Computed values

formula & theory & remark & density of electronic states g(E) within roughly 0.4 eV on either side of the Fermi level [states/eV per atom] & spin polarisation in the vicinity of the Fermi level [%] & max. atomic spin moment m_s [Bohr magnetons] \\
\hline
Heusler CrRu2Sn & HSE06 & not the ground state & 0.210 & 70.12 & 2.857 \\